orthorhombic Na9Ga4 (Cmcm, orthorhombic), -3% biaxial strain parallel to (001) by DFT-PBEsol -> electronic density of states near the Fermi level (within about 0.4 eV) 0.446 states/eV per atom, average of the two in-plane principal stresses (tension taken as positive) -1.486 GPa
monoclinic W2Ti2SeSTe6 (Pm, monoclinic), -0.75% biaxial strain parallel to (001) by rev-vdW-DF2 -> electronic density of states near the Fermi level (within about 0.4 eV) 0.480 states/eV per atom, energy difference ΔE with respect to the unstrained lattice 1.211 meV atom⁻¹, average of the two in-plane principal stresses (tension taken as positive) -0.882 GPa